First-principles data

SiH₂I₂ on NiSi₂(111) with Si termination and an Cl precoverage of 7.8 per nm², 1.15 nm² surface supercell / rev-vdW-DF2 (remark: this method missed its lab check on clean surfaces) / adsorption energy (negative values indicate binding): -0.33 eV / shift in adsorption energy vs. the clean surface (positive if weaker): 0.22 eV
reaction Al(CH3CH(CH2)CH3)Cl* → AlCl* + CH3CH(CH2)CH3* on Al/Cu-terminated θ-CuAl2(101) / harmonic transition-state theory on RPBE//rev-vdW-DF2 / log10 kf(200 °C) in s⁻¹: 4.1 / log10 kf(300 °C) in s⁻¹: 5.6 / log10 kf(400 °C) in s⁻¹: 6.6 / log10 of the reverse reaction rate per site in s⁻¹ at unit coverages and 300 °C: 4.7
O-site N in amorphous Ga-Zn mixed oxide ([Ga]:[Zn] = 1:2), parent site O, CN = 3: Ga (1.77 Å), Zn (1.90 Å), Zn (1.96 Å) / DD-PBE0 (remark: a learned potential made the glass; not checked against measurements, and a related check on crystals missed; one site in one model) / reaction energy ΔE for V_O (charge 0) + ½N₂ → filled site (charge -1) with EF at the conduction band minimum (negative if favourable): 0.00 eV / reaction energy ΔE for V_O (charge +2) + ½N₂ → filled site (charge -1) with EF at the conduction band minimum (negative if favourable): -2.62 eV
α-quartz SiO₂(0001) slab at a geminal hydroxyl coverage of 9.7 OH/nm², etch step (*O)SiF3 + CH3F(g) → *OCH3 + SiF4(g) (CH3F breaking the last Si-O back bond; once the site has reacted with 1 HF), 1.44 nm² supercell / transition-state theory on rev-vdW-DF2//r²SCAN+rVV10 (remark: r2SCAN+rVV10 missed its lab check on barriers; other bonds change too) / log₁₀ of the barrier-crossing rate (s⁻¹ per free site) from the gas phase at 25 °C and 1 Torr: -58.9 / log₁₀ of the barrier-crossing rate (s⁻¹ per free site) from the gas phase at 250 °C and 1 Torr: -33.2 / log₁₀ of the barrier-crossing rate (s⁻¹ per free site) from the gas phase at 600 °C and 1 Torr: -19.3 / base-10 logarithm of the first-order rate constant in s⁻¹ for reaction of the adsorbed reactant at 25 °C: -55.1 / base-10 logarithm of the first-order rate constant in s⁻¹ for reaction of the adsorbed reactant at 250 °C: -27.2 / base-10 logarithm of the first-order rate constant in s⁻¹ for reaction of the adsorbed reactant at 600 °C: -12.4
H_i point defect near the interface of a-Al₂O₃ on a-SiO₂, 3.6 Å inside a-SiO₂ from interface 1, coordinated by 1 O (q = +1) or 1 Si (q = -1) / r²SCAN (remark: one site in one model; a metastable level in HSE06; its depth differs with its charge; the same calculation in HSE06 missed its lab check) / trap energy ET − EV for the 0/-1 transition, with respect to the a-Al₂O₃ valence band: 1.48 eV
reaction Al(CH3CH(CH2)CH3)(acac)* → Al(acac)* + CH3CH(CH2)CH3* on Al-terminated NiAl(100), acac: acetylacetonate / r²SCAN+rVV10//rev-vdW-DF2 (remark: the same calculation in rev-vdW-DF2 missed its lab check) / Ea from the adsorbed reactant: 1.50 eV
a-InGaO (In:Ga = 1:2), O atom (bonded to 1 In and 3 Ga; to 1 In and 2 Ga without the defect; 2.50 Å from the defect) at an O vacancy holding one H (charge +1; as H on metal; the missing O was bonded to 3 Ga; nearest metals Ga at 1.7 Å, Ga at 1.9 Å, Ga at 2.2 Å, In at 3.2 Å and Ga at 3.7 Å) / LAK on r²SCAN geometries (remark: such values missed their lab check; a learned potential made the glass; includes a lasting rearrangement of the glass) / ¹⁷O NMR quadrupolar coupling parameter C_Q: 1.91 MHz
wurtzite zinc monoxide (P6₃mc, hexagonal), Cu(Zn)–N(O) pair, charge 0, Cs symmetry, local vibrational mode: the only one, mainly a stretch of Cu-N / PBEsol at r²SCAN's lattice (remark: its lab check passed, but had no case like this; may lie within the host's longitudinal optical band) / harmonic vibrational wavenumber: 599 1/cm